When La<sub>2</sub>RhPdP<sub>2</sub>O<sub>2</sub> (#115) is calculated with r²SCAN, the ε″ (interband, 0.5 eV) is 12, the ε″ (interband, 0.75 eV) is 9.3, the ε″ (interband, 1 eV) is 4.3, the ε″ (interband, 1.25 eV) is 1.9, the ε″ (interband, 1.5 eV) is 1.0 and the ε″ (interband, 2 eV) is 4.5.
We ran r²SCAN+rVV10 on C<sub>13</sub>H<sub>11</sub>N<sub>3</sub>O<sub>2</sub>Os (#2) and found that its DOS effective mass m<sub>d</sub>* of the conduction band is 6.8 m0, its 300 K effective density of conduction-band states N<sub>C</sub> is 4.5e+20 per cm³, its splitting between the lowest and second-lowest conduction bands is 0.08 eV, its m<sub>h</sub>* is 13 m0, its valence band DOS mass is 9.2 m0 and its VB effective density of states at 300 K is 7e+20 per cm³.
When Cs(NH<sub>3</sub>)NH<sub>2</sub> (#62) is calculated with r²SCAN, the V<sub>zz</sub>(Cs) is -5.91 ×10²¹ V/m², the EFG asymmetry (Cs) is 0.01, the absolute value of eQV_zz/h at the cesium nucleus is 0.490 MHz and the highest zero-field quadrupole resonance frequency of the Cs nuclei is 0.105 MHz.
We ran r²SCAN on Sc<sub>5</sub>CoZn<sub>4</sub> (#123) and found that its ε″ (interband, 3 eV) is 12 and its ε″ (interband, 5 eV) is 7.7.
When CsP<sub>3</sub>O<sub>8</sub> (#147) is calculated with r²SCAN shifted to the HSE06 gap, the zero-frequency electronic refractive index is 1.60, the clamped-ion dielectric permittivity ε(∞) is 2.57, the n(589 nm) is 1.61, the birefringence in the long-wavelength limit is 0.020, the optical anisotropy Δn (589 nm) is 0.021 and the Abbe number (ν<sub>d</sub>) is 83.
We ran r²SCAN on LaRh<sub>3</sub>Pd<sub>2</sub> (#191) and found that its L* is 84, its CIELAB a* is 0.00, its b* coordinate in CIELAB colour space is 4 and its CIELAB chroma C* is 4.
We ran r²SCAN on Sr2CuH6 (I4/mmm) and found that its first-neighbor distance r(Cu–H) is 1.57 Å and its first-neighbor distance r(Sr–H) is 2.40 Å.
When C<sub>12</sub>H<sub>10</sub>Br<sub>2</sub>Te (#80) is calculated with r²SCAN+rVV10, the V<sub>zz</sub>(Te) is 52.3 ×10²¹ V/m², the EFG asymmetry (Te) is 0.97, the V<sub>zz</sub>(Br) is 42.4 ×10²¹ V/m², the EFG asymmetry (Br) is 0.02, the absolute value of eQV_zz/h at the bromine nucleus is 316 MHz and the highest zero-field quadrupole resonance frequency of the Br nuclei is 158 MHz.
We ran r²SCAN+U+rVV10 on Sr<sub>3</sub>Pb<sub>3</sub>Cu<sub>3</sub>O<sub>8</sub>Cl (#6) and found that its Pb 6s orbital occupancy per atom is 1.7, its E<sub>F</sub>-referenced center of mass of the occupied Pb 6s partial DOS is -7.13 eV, its Pb 6p orbital occupancy per atom is 1.2, its E<sub>F</sub>-referenced center of mass of the occupied Pb 6p partial DOS is -3.90 eV, its Cu 3d orbital occupancy per atom is 9.4 and its E<sub>F</sub>-referenced center of mass of the occupied Cu 3d partial DOS is -3.79 eV.
When Pd<sub>4</sub>Ge (#65) is calculated with r²SCAN, the mean Pd Bader volume is 16.7 Å3 and the mean Ge Bader volume is 12.2 Å3.
When Al8Fe4Tm (I4/mmm) is calculated with r²SCAN (remark: 4f levels left out), the calculated VBM–CBM gap is 0.00 eV.
When Sc<sub>4</sub>FeGa<sub>3</sub> (#123) is calculated with r²SCAN, the logarithmic volume derivative of the magnetic moment is 1.68 and the bulk modulus B is 82.5 GPa.